rev-vdW-DF2 gives Hf3TiS8 (R-3m, rhombohedral) a volume of 21.8 Å³ per atom.